{"formula": "orthorhombic V₃Pd₆Cu₂Ag", "sg": "Cmmm, #65", "xc": "LDA", "DOS within ~0.4 eV of E_F [states/eV per atom]": 0.877}
{"formula": "Sr2Ag4In3Al", "sg": "P-4m2", "case": "neutral Ag-on-In antisite (4-fold site), 30-atom cell", "xc": "OFR2", "DOS within ~0.4 eV of E_F [states/eV per atom]": 0.495}
{"formula": "Ta2RuFe3", "sg": "P63/mmc", "xc": "PBEsol", "DOS within ~0.4 eV of E_F [states/eV per atom]": 1.220, "DOS spin polarization near E_F [%]": -3.36, "largest single-site spin moment (m_max) [Bohr magnetons]": 0.463}
{"formula": "Sc2AgGa", "sg": "Fm-3m", "case": "neutral Sc vacancy, 32-atom cell", "xc": "r2SCAN+rVV10", "DOS within ~0.4 eV of E_F [states/eV per atom]": 0.667}
{"formula": "PdNiGe", "sg": "P4/nmm", "case": "Au substituting for Pd, 12.5% Au", "xc": "r2SCAN", "DOS within ~0.4 eV of E_F [states/eV per atom]": 0.294}
{"formula": "cubic La₃CSb", "sg": "Pm-3m, #221", "xc": "r2SCAN", "DOS within ~0.4 eV of E_F [states/eV per atom]": 0.678}
{"formula": "tetragonal LaIrPdAs₂", "sg": "P4/nmm, #129", "case": "Pb_As (5-fold site), 1 in 16", "xc": "r2SCAN+rVV10+SOC", "remark": "doubtful: the differences between the cells may be largely numerical noise or rounding", "DOS within ~0.4 eV of E_F [states/eV per atom]": 0.423}
{"formula": "orthorhombic PtRh₄Ni₃", "sg": "Pmm2, #25", "xc": "r2SCAN", "DOS within ~0.4 eV of E_F [states/eV per atom]": 1.190, "DOS spin polarization near E_F [%]": -22.51, "largest single-site spin moment (m_max) [Bohr magnetons]": 0.973}
{"formula": "tetragonal CaLa₂CSn", "sg": "P4/mmm, #123", "case": "neutral Laᵢ, 30-atom cell", "xc": "HSE06", "DOS within ~0.4 eV of E_F [states/eV per atom]": 0.308}
{"formula": "B2 VRu", "case": "Cr_V, 1 in 16", "xc": "PBEsol", "DOS within ~0.4 eV of E_F [states/eV per atom]": 1.375, "DOS spin polarization near E_F [%]": 6.70, "total spin magnetic moment of the cell [Bohr magnetons]": 4.656, "largest single-site spin moment (m_max) [Bohr magnetons]": 2.479}
{"formula": "hexagonal Zr₄AlC₃", "sg": "P6₃/mmc, #194", "xc": "v2-sregTM", "DOS within ~0.4 eV of E_F [states/eV per atom]": 0.256}
{"formula": "Pd4NiAlP", "sg": "P4/mmm", "xc": "PBEsol", "DOS within ~0.4 eV of E_F [states/eV per atom]": 0.248}
{"formula": "La2RhZn3", "sg": "Pmm2", "case": "Pd substituting for Rh, 1 in 4", "xc": "PBEsol", "DOS within ~0.4 eV of E_F [states/eV per atom]": 0.732}
{"formula": "cubic MnGa₁₂", "sg": "Im-3, #204", "case": "Fe_Mn, 1 in 4", "xc": "r2SCAN", "DOS within ~0.4 eV of E_F [states/eV per atom]": 0.382, "DOS spin polarization near E_F [%]": -16.64, "total spin magnetic moment of the cell [Bohr magnetons]": 10.84, "largest single-site spin moment (m_max) [Bohr magnetons]": 3.462}
{"formula": "tetragonal La₁₄InSn", "sg": "P4/mmm, #123", "case": "neutral Inᵢ, 32-atom cell", "xc": "vdW-DF2", "DOS within ~0.4 eV of E_F [states/eV per atom]": 1.444}
{"formula": "tetragonal ordered Mg₁.₅Zn₀.₅Au", "sg": "P4/mmm, #123", "case": "neutral V_Mg (next to 4 Au, 6 Mg and 4 Zn), 24-atom cell", "xc": "r2SCAN", "DOS within ~0.4 eV of E_F [states/eV per atom]": 0.265}